Calculated properties

According to r²SCAN, Rb₂Li₂Zn₂Te₃S in C2, #5 has a mixing energy relative to RbLiZnTe₂ and RbLiZnS₂ in the I-4m2 structure of 21.03 meV/atom. At the PBE0 level, RbLiZnTeS in C2221 (remark: doubtful: it includes the strain energy of another functional's geometry) shows a mixing energy relative to RbLiZnTe₂ and RbLiZnS₂ in the I-4m2 structure of 22.69 meV/atom.